DFT results

r²SCAN+rVV10 run on ordered W0.25Mo0.75Se2 in Pmm2, -0.75% (010) biaxial strain finished: hole eff. mass (directional harmonic avg.) = 0.955 m₀
DFT-PBEsol run on ordered Mg0.5Cd0.5C6 in P6/mmm, under an applied pressure of 15 GPa finished: atomic volume = 9.5 Å3/atom
DFT-PBE run on Zn5HgTe6 in P3m1 finished: atomic volume = 30.7 Å3/atom
AM05 run on RuNiCuAl3 in Amm2 finished: E_f = -0.56 eV per atom
DFT-PBE run on MgHgZnTe3 in P3m1, -3% (0001) biaxial strain finished: cell length a = 4.419 angstrom, unit-cell edge length c = 11.44 angstrom, density = 5.775 g/cc, mean nearest-neighbour distance = 2.740 angstrom, smallest first-neighbour distance of magnesium = 2.763 angstrom, largest Mg–ligand distance in the first coordination shell = 2.810 angstrom
rVV10 run on Ge2C3 in R-3m finished: E_f = 0.71 eV per atom
r²SCAN+rVV10 run on LaFe2TiO6 in P3m1 finished: N(E) within ~0.2 eV of EF = 0.202 states/eV per atom, DOS spin polarization near EF = -100 %, maximum spin magnetic moment on a single atom = 3.911 μ_B
DFT-PBE run on Cd2SeSO8 in Pm, +1% biaxial strain in the (001) plane finished: CBM effective mass = 0.40 m₀
DFT-PBE run on MnCo in R-3m, +1% [11-20] uniaxial strain finished: atomic volume = 10.6 Å3/atom
DFT-PBEsol run on Li2PdH4 in I4/mmm finished: hole eff. mass (directional harmonic avg.) = 1.100 m₀, Voigt–Reuss–Hill shear modulus = 13.71 GPa, VRH Young's modulus = 36.12 GPa, elastic stiffness c11 = 92.34 GPa, elastic stiffness c12 = 5.88 GPa
DFT-PBE run on FeCoNi in P3m1 finished: N(E) within ~0.2 eV of EF = 1.191 states/eV per atom, average Fermi velocity = 2.482 10⁵ m/s, DOS spin polarization near EF = -70.57 %, maximum spin magnetic moment on a single atom = 2.485 μ_B
MACE-MPA-0 (machine-learned potential) run on HfWC2 in P4/mmm, using the HfNbC2 cell parameters finished: elastic stiffness c44 = 160.5 GPa, ν_VRH = 0.224, polycrystalline longitudinal sound velocity = 6.091 km s⁻¹, transverse wave speed cT in a polycrystalline solid = 3.634 km s⁻¹, elastic Debye temperature θD = 523.4 K
DFT-r2SCAN run on ErNi4Ag in F-43m (remark: doubtful) finished: N(E) within ~0.2 eV of EF = 0.770 states/eV per atom, DOS spin polarization near EF = -54.77 %
DFT (LDA) run on CdZnGeO4 in Imma, on the lattice of CdZnSiO4 finished: CBM effective mass = 0.23 m₀
DFT-HSE06 run on ordered Sc0.75Al0.25N in C2/m finished: computed bandgap = 1.32 eV
DFT-PBEsol run on GaSc3O6 in R3 finished: CBM effective mass = 1.75 m₀